{"formula": "MgZnCd2Te3Se", "sg": "Cm, No. 8", "xc": "r2SCAN", "ΔH_f [eV atom⁻¹]": -0.73}